Calculations on a surface Hf atom (bonded to 6 O, and to F of the adsorbate; 1.5 Å below the adsorbate-free surface's top heavy atom) beside reacted SF4 (split into F3S (on O) and F (on Hf)) on monoclinic HfO<sub>2</sub>(-111) hydroxylated to 2.3 bridged and 2.3 terminal OH groups/nm² (surface coverage 0.76 nm⁻²) with r2SCAN+rVV10 (remark: other products may be lower) yield a shortest bond length Hf-O of 2.08 Å, a longest bond length Hf-O of 2.31 Å and a bond length Hf-F (to the adsorbate) of 1.97 Å.